c-boron nitride, Si_B defect, charge 0, spin 1/2, about C3v symmetry, nucleus: N with 3 B at 1.58 Å and 1 Si at 1.69 Å, 1.69 Å from the atom with the most spin by r2SCAN on HSE06 geometries (remark: this charge is never the stable one; the cell is far too small for this state) => quadrupole coupling eQVzz/h of ¹⁴N -0.67 MHz, net spin on the atom (in its Voronoi cell) 0.007 electrons
wurtzite aluminum nitride in No. 186, (Y_Al + N_i) complex, charge 0, spin 1/2, about Cs symmetry, nucleus: N with 1 N at 1.34 Å, 2 Al at 1.79 to 1.91 Å and 1 Y at 2.29 Å, part of the defect and with the most spin, mean of 2 alike by r2SCAN on HSE06 geometries => quadrupole coupling eQVzz/h of ¹⁴N -4.24 MHz, net spin on the atom (in its Voronoi cell) 0.388 electrons